Calculated properties

formula; space group; system; functional; remark; formation energy [eV]
Ge₃Si₃N₈; P6̄; neutral hydrogen interstitial defect, 28-atom cell, μi = μi(pure element); PET-OMat-S (machine-learned potential); -; 1.15
ZrSnS2Se2; P3m1; neutral Zr-on-Sn antisite, 24-atom cell, from the pure elements; PBE+D3(BJ); -; -2.64
Zn₂Ni₃O₈; P6₃mc; neutral zinc vacancy (4-fold site), 26-atom cell, μi = μi(pure element); PBE; -; 4.59
WK₂Cl₆; Fm3̄m; neutral chlorine interstitial, 36-atom cell, μi = μi(pure element); MACE-MPA-0 (machine-learned potential); -; 2.13
SnSiO₄; Cmmm; neutral oxygen vacancy (next to 1 Si and 2 Sn), biaxial ε∥ = +1.5% on (001) ≡ {001}_tet, 24 atoms/cell, μi from the pure elements; LDA; doubtful: it includes the strain energy of another functional's geometry; 4.03
ThCr2Si2-type Pd₂BaAs₂; -; neutral palladium vacancy, 25-atom cell, μi = μi(pure element); r2SCAN; -; 0.80
MoTiS₃Se; P3m1; neutral selenium on the sulfur site (site 2 of 3), 24-atom cell, μi = μi(pure element); LDA; doubtful: it includes the strain energy of another functional's geometry; 0.40
Al₄BAs₅; Cm; neutral arsenic vacancy (site 3 of 5), 30-atom cell, μi = μi(pure element); MS2; doubtful: it includes the strain energy of another functional's geometry; 3.90